Computed values

Within r²SCAN+rVV10, a bilayer of GaSe-type GaInTe2 (Te-In-Ga-Te from the bottom) on GaSe-type GaInTe2 (Te-Ga-In-Te from the bottom) with its upper layer shifted 5/12 of the cell's long diagonal from AbbA AccA stacking (sites lettered from the bottom, anions in capitals, AbbA BaaB is at 1/3) (remark: not checked against measurements) is found to have an energy relative to AbbA BaaB stacking of 10.66 meV per unit cell and a distance from the top atomic plane of the lower layer to the bottom atomic plane of the upper layer of 3.528 Å.

a bilayer of GaSe-type GaInS2 (S-In-Ga-S from the bottom) on GaSe-type GaInS2 (S-Ga-In-S from the bottom) in AbbA AccA stacking (stacking order: bottom → top, anions: uppercase) was studied in LDA (remark: not checked against measurements), where its energy relative to AbbA BaaB stacking equals 57.41 meV per unit cell and its distance from the top atomic plane of the lower layer to the bottom atomic plane of the upper layer equals 3.581 Å.